Calculated properties

1. FeB3 (P-6m2, #187): DFT-r2SCAN magnetic moment 0.37 μB/atom
2. SrSb2B2O7 (R32, #155): DFT-r2SCAN ΔH_f -2.26 eV per atom
3. HfFe4P2 (P4_2/mnm, #136): DFT-r2SCAN volume per atom 12.7 Å³/atom
4. HfMnSn2 (Pbam, #55): PET-OMat, harmonic, on a structure that the potential relaxed and DFT didn't wavenumber of the lowest-lying q = 0 optical phonon computed with an ML potential (negative for an unstable mode) 30 cm^-1, maximum phonon frequency at Γ from a machine-learned interatomic potential (no NAC) 242 cm^-1, phonon ω_min over cell-doubling q (ML potential, < 0 if imaginary) 27 cm^-1, MLIP minimum phonon frequency ω_min (negative if imaginary, otherwise 0) 0 cm^-1, highest phonon wavenumber calculated with a machine-learning force field 243 cm^-1, average vibrational frequency calculated with a machine-learned force field 132 cm^-1